Computed values

Zr2VC3 (P-3m1), on the lattice of Ta2VC3 by DFT-HSE06 -> computed band gap 0.00 eV